Computed values

Within DFT-PBEsol, MgLaPt2P2 (space group P-3m1) is found to have a lowest zone-center optical phonon frequency (negative if imaginary) of 61.31 cm⁻¹.

CoAl3 (space group Cmcm) was studied in EAM (force field), where its lowest zone-center optical phonon frequency (negative if imaginary) equals 122.4 cm⁻¹.

zincblende GaAs (+4.5% shear deformation between [001] and [110]) was studied in bond-order (force field), where its lowest zone-center optical phonon frequency (negative if imaginary) equals 304.3 cm⁻¹.

Within DFT-r2SCAN, SrPd2In (space group P63/mmc) is found to have a lowest zone-center optical phonon frequency (negative if imaginary) of 37.10 cm⁻¹.

SrAl2S2Se2 (space group Cccm) was studied in DFT-PBEsol, where its lowest zone-center optical phonon frequency (negative if imaginary) equals 50.68 cm⁻¹, its ⟨ε∞⟩ equals 5.262, its orientation-averaged phonon thermal conductivity at 300 K equals 2.361 W/mK, its lattice thermal conductivity (κxx + κyy + κzz)/3 at 300 K with one isotope per element equals 2.385 W/mK and its mean long-wavelength refractive index equals 2.294.

PbCdSn2Se4 (space group C2/m) ((010) in-plane biaxial strain of +3%, no out-of-plane cell relaxation) was studied in DFT-HSE06, where its lowest zone-center optical phonon frequency (negative if imaginary) equals -54.93 cm⁻¹.

Co2Sn3Pb (space group Fmm2) (P = 2 GPa) was studied in DFT-r2SCAN, where its lowest zone-center optical phonon frequency (negative if imaginary) equals 92.04 cm⁻¹.

Within DFT-PBEsol, MgSnTe2 (space group R-3m) is found to have a lowest zone-center optical phonon frequency (negative if imaginary) of 68.09 cm⁻¹.